Calculated properties

Q: What does HSE give for Cd on Be's site in wurtzite BeO (P63mc)?
A: The r_min(Cd–O), charge state q = +1 is 2.00 Å, the distance of the Cd atom from the lattice site, charge +1 is 0.08 Å, the r_min(Cd–O), charge state q = 0 is 2.03 Å, the distance of the Cd atom from the lattice site, charge 0 is 0.01 Å, the r_min(Cd–O), charge state q = -1 is 2.10 Å and the distance of the Cd atom from the lattice site, charge -1 is 0.07 Å.

Q: What does HSE give for Cd on Ge's site in alpha-quartz GeO2 (P3121)?
A: The r_min(Cd–O), charge state q = +1 is 2.01 Å, the distance of the Cd atom from the lattice site, charge +1 is 1.57 Å, the r_min(Cd–O), charge state q = 0 is 1.99 Å, the distance of the Cd atom from the lattice site, charge 0 is 1.40 Å, the r_min(Cd–O), charge state q = -1 is 2.06 Å and the distance of the Cd atom from the lattice site, charge -1 is 0.53 Å.